Task: estimate the r2SCAN meta-GGA result for an O vacancy with added 2 H near the interface of amorphous HfO2 on amorphous InGa3Zn2O8 (5.8 Å into the amorphous HfO2 from interface 1) (remark: one site in one model; a lower structure may be missing; the passivant doesn't stay bonded at the defect; not checked against measurements).
Answer: H binding energy, positive when bound, referenced to 2 separate H_i 3.8 Å into a-HfO₂, E_F at the VBM of a-InGa₃Zn₂O₈ -0.58 eV, binding energy relative to 2 separated H interstitials 3.8 Å deep in amorphous HfO₂ (positive for binding), with the Fermi level at the a-InGa₃Zn₂O₈ midgap -0.58 eV and binding energy (positive if bound) relative to 2 separate atoms of interstitial H 3.8 Å into the amorphous HfO₂, Fermi level at the CBM of amorphous InGa₃Zn₂O₈ -0.58 eV